First-principles data

[PBEsol] Y3Rh2PdIn3(10-10) (P-62m), d_slab = 19.4 Å: DOS near E_F (about ±0.2 eV) = 0.679 states/eV per atom
[PBEsol] CaScNi2Al4(010) (Amm2), d_slab = 10.0 Å: DOS near E_F (about ±0.2 eV) = 0.617 states/eV per atom
[PBEsol] SrMgPd, film with its surfaces parallel to the (100) planes, thickness ~8 Å, Si replacing the outermost Pd atoms: DOS near E_F (about ±0.2 eV) = 0.585 states/eV per atom
[r²SCAN+D3(BJ)-ATM] Pt2Pd (I4/mmm): DOS near E_F (about ±0.2 eV) = 1.799 states/eV per atom, mean Fermi velocity ⟨v_F⟩ = 3.468 10⁵ m/s